Q: What does PBEsol give for Y substituting for Ta in Ta4N5 in I4/m (1 in 16)?
A: The energy of substitution is -0.11 eV.

Task: estimate the HSE06 result for Cd substituting for Ag (4-fold site) in Ba2Ag3GaSn4 in P-4m2 (1 in 12).
Answer: energy of substitution -0.20 eV

Q: What does PBEsol give for Ga substituting for Al in TiMo5Al2 in R-3m (1 in 8)?
A: The energy of substitution is 0.16 eV.

Q: What does MACE-MPA-0 (machine-learned potential) give for Pb incorporated on the Bi sublattice (Pb_{Bi}) in A15 Nb3Bi (1-in-8 replacement)?
A: The energy of substitution is 0.32 eV.